At the LDA level, magnesium-doped ZrO₂ in the polar Pca2_1 phase, Mg on 3.12% of cation sites with compensating V_O on 1.56% of O sites (biaxially strained (-2%) (001) film, one Zr₃₁MgO₆₃ special quasi-random supercell, monodomain state, direction 1 the long axis and direction 3 the polar axis, with P measured from fluorite) (remark: not checked against measurements) shows an elastic stiffness C44 of 80 GPa, an elastic stiffness C55 of 92 GPa and an elastic stiffness C66 of 132 GPa.
According to PW6B95-D3(BJ)//ωB97X-D3(BJ), the gas-phase abstraction InCl3 + H → InCl2 + HCl (remark: the same calculation in ωB97M-V missed its lab check on activation energies) has a 298 K activation enthalpy for the doublet channel measured from the separated-reactant asymptote of -6.4 kJ/mol.